With DFT (r2SCAN), we obtain for O_i (q = 0) in Ta4Al2CN in No. 164 (32-atom cell, μ_i = μ_i(pure element)) a formation energy of -2.3 eV.
With DFT (r2SCAN), we obtain for H_i (q = 0) in Zr3PdAu2Zn3 in No. 189 (27-atom cell, μ_i = μ_i(pure element)) (remark: doubtful: it includes the strain energy of another functional's geometry) a formation energy of 0.0 eV.